First-principles data

PBEsol gives HgS (P63mc) (-1.5% biaxial strain in the (10-10) plane) an energy relative to the unstrained cell of 2.642 meV/atom and a mean in-plane stress, positive in tension of -1.085 GPa.

revPBE predicts that rhombohedral TiNbCN (R3m) has a density of states within about 0.2 eV of the Fermi level of 0.340 states/eV per atom and a mean Fermi velocity of 6.355 10⁵ m/s.

optB88-vdW predicts that Sn2Pt2S7Se (Cm) (-3% uniaxial strain along [100]) has a theoretical smallest direct gap of 1.348 eV.

PET-OMat-S (machine-learned potential) predicts that rhombohedral Cd5Zn3SSe7 (R3m) has a shear modulus (Hill average) of 18.79 GPa, a Young's modulus (Hill average) of 49.91 GPa, an elastic constant C11 of 76.01 GPa, an elastic constant C12 of 34.29 GPa, an elastic constant C13 of 31.73 GPa and an elastic constant C33 of 89.32 GPa.

MACE-MPA-0 (machine-learned potential) predicts that monoclinic Mg4HfSnO8 (C2/m) has a formation energy of -2.8 eV/atom.

PET-OMat-S (machine-learned potential) gives monoclinic BaSb2 (C2/m) an energy relative to the P21/m structure of 54.46 meV/atom.

PBE gives rhombohedral Ga3AlN4 (R3m) a theoretical band gap of 2.2 eV. In experiments on Al0.25Ga0.75N (alloy, amorphous), the optical gap is 4.1 eV (film, from transmission cutoff near 300 nm, UV-visible transmission).

PBEsol predicts that hexagonal FeSi (iron monosilicide) (P63/mmc) (started as wurtzite) has a density of states within about 0.2 eV of the Fermi level of 1.082 states/eV per atom, a mean Fermi velocity of 2.674 10⁵ m/s, a spin polarisation near the Fermi level of -50.06 %, a largest spin moment on one atom of 1.381 μB and an energy relative to the P213 structure of 859.2 meV/atom.